DFT results

amorphous mixed oxide of indium, gallium and zinc in the atomic proportions 2:2:1, H atom (of a hydroxyl; nearest O at 1.021 and 1.49 Å; its O has In at 2.20 Å (which has 5 O), In at 2.32 Å (4 O), In at 2.33 Å (6 O)) at interstitial H (charge -1; as a hydroxyl; nearest metals In at 2.5 Å, In at 2.7 Å, Ga at 2.8 Å, In at 2.8 Å and In at 2.9 Å); HSE06 on r2SCAN geometries (remark: such values missed their lab check, which had only other elements; a learned potential made the glass; metals trap two of the electrons, and in HSE06 such forms are almost never as stable as charge +1); quadrupole coupling C_Q of ²H 0.149 MHz; field-gradient asymmetry η 0.10
gaseous Ni(C2Me2)(CO)3, name: (2-butyne)tricarbonylnickel; binary-encounter-Bethe (BEB) theory on Hartree-Fock orbitals with an ωB97M-V threshold (remark: not checked against measurements; its ionization threshold is unsure; Hartree-Fock's electronic state may differ from DFT's); total electron-impact ionization cross section at 50 eV 16.3 Å²; total electron-impact ionization cross section at 70 eV 18.5 Å²; total electron-impact ionization cross section at 100 eV 19.2 Å²; total electron-impact ionization cross section at 200 eV 16.9 Å²; total electron-impact ionization cross section at 500 eV 10.9 Å²; total electron-impact ionization cross section at 1000 eV 6.89 Å²
sinoite (disilicon dinitride oxide), point defect Fe_Si, charge 0, spin 2, about C1 symmetry, nucleus: Si with 1 O at 1.62 Å and 3 N at 1.71 to 1.73 Å, 2.98 Å from the atom with the most spin; PBEsol on HSE06 geometries; net spin on the atom (in its Voronoi cell) 0.015 electrons
(100) surface of β-ZrF4, ligand transfer F* + AlCl2(CH3) → Cl* + AlFCl(CH3), which hands Cl to a top Zr atom (originally bonded to 6 F), A = 1.54 nm² per surface cell; RPBE//r2SCAN+rVV10 (remark: r2SCAN+rVV10 missed its lab check on barriers; a higher saddle may lie on the way); activation barrier (from the adsorbed state) 0.04 eV; transition-state energy (relative to the separated reactants) 0.07 eV; reverse barrier (from the adsorbed products) 0.10 eV; overall barrier (largest rise from any state to a later one, desorption included) 0.19 eV
gas-phase reaction WF6 + NH3 → WF5(NH2) + HF; r2SCAN-D4//PBE0-D3(BJ) (remark: not checked against measurements; the barrier from the reactants' complex may be much higher); activation enthalpy at 298 K (one step, from separated reactants) 84.1 kJ/mol
TiN(100) (clean surface), reaction C2H3O2* → CH3* + CO2 at a full inhibitor layer of acetic acid (bound by AcOH → C2H3O2* + ½ H2; 5.6 per nm²), slab cell with a surface area of 1.78 nm²; transition-state theory on r2SCAN+rVV10 (remark: this method missed its lab check on layers' densities and losses; a higher saddle may lie on the way; with estimated vibrations); Arrhenius activation energy of the forward reaction (250 °C) 2.58 eV; log10 of the prefactor of the forward reaction in s⁻¹ (250 °C) 13.3; log10 of the rate constant of the forward reaction in s⁻¹ (250 °C) -11.5; log10 of the reverse rate constant in s⁻¹ (250 °C) 9.1
gaseous InH(OEt), name: ethoxohydridoindium; r2SCAN-D4//ωB97X-D3(BJ) (remark: not checked against measurements); vertical ionization energy 7.78 eV; adiabatic ionization energy 6.86 eV; vertical electron affinity 1.23 eV; adiabatic electron affinity 1.76 eV; anion vertical detachment energy 2.07 eV
AlN(10-10) with 1 ML NH2 atop surface Al and 1 ML H atop surface N (one per site), band of the antisymmetric N-H stretch of NH2 bonded to Al and Hf (one mode per cell) at the reacting site after the step N-H* + HfCl4 → N-HfCl3* + HCl, A_cell = 0.9 nm²; r2SCAN+rVV10 (remark: the product may have lower forms); mean length of the stretching bonds 1.020 Å
tetragonal tungsten disilicide (space group I4/mmm, #139), cleavage along the (101) plane, C11b phase, cleavage between adjacent Si layers, interlayer spacing 0.98 Å; r²SCAN (remark: not checked against measurements); relaxed work of separation (both faces together, in the 1×1 cell) 4.55 J/m²; rigid work of separation (both faces together, unrelaxed) 4.85 J/m²; peak traction (in rigid separation) 41.6 GPa; opening at the peak traction 0.55 Å; rigid work of separation per broken bond 0.59 eV
gas-phase dissociative electron attachment e⁻ + IrMeF → IrF + CH3⁻; PBE0-D3(BJ)//ωB97X-D3(BJ) (remark: not checked against measurements; includes a large, rough spin-orbit shift; a ground state's spin is unsure); thermochemical threshold energy at 0 K 2.93 eV
pair of neutral Y and Tl atoms in vacuum, lowest-energy electronic solution found, head-on encounter, energy as ECM; scalar-relativistic LDA (remark: not checked against measurements; lacks spin-orbit coupling, which matters here); distance of closest approach (at 1 eV) 2.198 Å; distance of closest approach (at 3 eV) 2.062 Å; distance of closest approach (at 10 eV) 1.820 Å; distance of closest approach (at 30 eV) 1.549 Å; distance of closest approach (at 100 eV) 1.239 Å
the Cu vacancy on fcc Cu(110), ideal cut; PBEsol (remark: not checked against measurements); formation energy (against the bulk) 0.35 eV
initially bare Si(100), with buckled dimers (p(2×2)), then modified (added Cl: 8.5 per nm²), recoil ejection of SiCl3 from the surface, kick along the outward normal to the group SiCl3 as a whole, which has 1 Si-Si bond to the surface and whose Si lies 1.35 Å below the highest atom, 1.18 nm² cell at 0 K; r2SCAN+rVV10 on r2SCAN geometries (remark: the same calculation in r2SCAN missed its lab check on differences between elements' cohesive energies); frozen-atom removal energy (to take neutral SiCl3 far away with every atom frozen) 3.01 eV
amorphous InGaZnO4 quenched at 3 K/ps, O atom (bonded to 1 In, 1 Ga and 1 Zn at 1.83 to 2.10 Å), defect-free quenched configuration #4; r²SCAN (remark: such values missed their lab check; a learned potential made the glass); quadrupole coupling C_Q of ¹⁷O 3.47 MHz; field-gradient asymmetry η 0.70
bare Mo(110) vs. a-TiO2 (4.1 OH/nm²), initial uptake of MoCl5 after the inhibitor (dimethylamino)trimethylsilane (100 Pa; a full layer wherever it stays), at 10 Pa precursor; transition-state theory on r2SCAN+rVV10 (no better than guessing on published processes) (remark: this method missed its lab check on sticking probabilities; first steps on ideal surfaces, not a film's selectivity; one patch of a glass that a learned potential made; the limits are for a further step that takes 1 s or no time; this approach missed its lab check on selectivity; uptake on Mo(110) may be too high; uptake on TiO2 may be too high); lower limit of log10 of the uptake rate on Mo(110) over that on TiO2 (250 °C) 6.9; lower limit of log10 of the uptake rate on Mo(110) over that on TiO2 (400 °C) 6.6; lower limit of log10 of the uptake rate on Mo(110) over that on TiO2 (550 °C) 6.3; upper limit of log10 of the uptake rate on Mo(110) over that on TiO2 (250 °C) 9.1; upper limit of log10 of the uptake rate on Mo(110) over that on TiO2 (400 °C) 8.2; upper limit of log10 of the uptake rate on Mo(110) over that on TiO2 (550 °C) 7.6
single N-for-O substitution in an amorphous oxide with cation composition In:Ga:Zn = 3:1:2, fourfold oxygen site, In–O bonds of 2.10, 2.18, 2.21 and 2.27 Å before substitution, εF at the CBM, ½N2 and ½O2 as references; DD-PBE0 (remark: a learned potential made the glass; not checked against measurements, and a related check on crystals missed; one site in one model; includes a lasting rearrangement of the glass); formation energy (charge +1) 5.73 eV
the first transition state in the aqueous cleavage of the Si-O bond of SiF3-OB(OH)2 (a cluster model of borosilicate glass) by HF with H3O⁺, 3 further explicit waters, etchant at 1 mol/L, its parts already together, associative path; at this point: Si-F forms and H transfer; ωB97M-V/SMD//B3LYP-D4; Si-O Wiberg bond order (bond to the leaving group) 0.72; intrinsic atomic orbital charge on the central Si 2.11 e; intrinsic atomic orbital charge on the leaving O -0.86 e; Si-F Wiberg bond order (forming bond) 0.16
H2(ads) + Cl(ads) → HCl(ads) + H(ads) on Si-terminated tetragonal MoSi2(112); optB88-vdW//rev-vdW-DF2 (remark: the same calculation in rev-vdW-DF2 missed its lab check); activation barrier from the separately adsorbed reactants 1.24 eV
atomic F adsorbed on amorphous Al2O3 with 7.2 F per nm², areal density of adsorbates: 0.90 nm⁻²; r2SCAN+rVV10 (remark: one small patch, and a learned potential made the glass; the surface is metastable, as it has a lower form; a bond of the surface opens); deformation energy of the surface 5.10 eV; interaction energy of the deformed adsorbate and surface -7.72 eV; nonlocal dispersion term of the adsorption energy -0.02 eV; zero-point energy change on adsorption 0.07 eV; highest harmonic wavenumber of the adsorbate 622 cm-1
H-free amorphous silicon oxycarbide with 9 at.% C (Si42C10O64 model), one CO2 molecule, in the bottleneck ring (10 Si, 1 C, 9 O) of one supercell, centered 2.43 Å from the nearest atom of the undistorted network, nearest contact 2.52 Å (C···O); r2SCAN on r2SCAN+rVV10 geometries (remark: not checked against measurements; the glass is a bond-switching model; for the intact gas, which may also react with the glass); barrier to permeation (highest point of the easiest path through the glass, relative to the free gas) 0.67 eV; barrier to diffusion (highest point of the easiest path through the glass, relative to the lowest site) 0.90 eV
cubic boron phosphide (space group F-43m, #216), negative Frank partial dislocation, b = 1/3⟨111⟩, line direction ⟨110⟩, stacking fault on (111), lowest-energy core structure found, dislocation dipole array with core separation 13 Å; r²SCAN (remark: not checked against measurements); smallest bond angle (at the P core) 56 degrees; largest bond angle (at the P core) 142 degrees; lowest change in an atom's Voronoi volume from the bulk (at the P core) -9.7 %; highest change in an atom's Voronoi volume from the bulk (at the P core) 29.1 %
rutile titania, Al_Ti–V_O center, charge 0, spin 1/2, about C1 symmetry, nucleus: O with 1 Al at 1.76 Å and 2 Ti at 1.84 to 2.01 Å, 2.01 Å from the atom with the most spin; r2SCAN on HSE06 geometries (remark: in a test radical the isotropic part was over 25% off the all-electron value); isotropic ¹⁷O hyperfine coupling a 1.76 MHz; axial ¹⁷O hyperfine coupling b (A∥ = a + 2b) -0.91 MHz
cubic indium(III) phosphide (space group F-43m, #216), stretched along [111] with all other stress components relaxed to a constant 2 GPa hydrostatic tension, stress and strain in excess of their hydrostatic values; r²SCAN; transverse strain (perpendicular to the load and to [1-10], at 1% tensile strain) -0.2 %; transverse strain (perpendicular to the load and to [1-10], at 2.5% tensile strain) -0.5 %; transverse strain (perpendicular to the load and to [1-10], at 5% tensile strain) -0.8 %; transverse strain (perpendicular to the load and to [1-10], at 7.5% tensile strain) -1.1 %; transverse strain (perpendicular to the load and to [1-10], at 10% tensile strain) -1.4 %; transverse strain (perpendicular to the load and to [1-10], at 12.5% tensile strain) -1.5 %
cleavage of the SiCl2I–I bond in gas-phase SiCl2I2; CCSD(T)//ωB97X-D3(BJ) (remark: not checked against measurements); bond dissociation energy at 0 K 2.95 eV